Computed values

compound & case & method & remark & highest local vibrational mode frequency of the defect (harmonic, frozen host) [cm⁻¹] & net Bader charge of that chlorine atom [e] \\
\hline
Cl_O defect in amorphous InGaZnO$_{4}$ with a low mass density of 4.75 g cm⁻³ & charge +1, as a chloride ion, with Cl bonded to Zn at 2.28 Å, In at 2.71 Å & r2SCAN & a learned potential made the glass & 246 & -0.64 \\
a-InGaZnO (In:Ga:Zn = 4:2:3) with one O atom replaced by Cl & charge +1, as a chloride ion, with Cl bonded to In at 2.60 Å, In at 2.64 Å, Zn at 2.68 Å, In at 2.69 Å & r2SCAN & a learned potential made the glass & 258 & -0.66 \\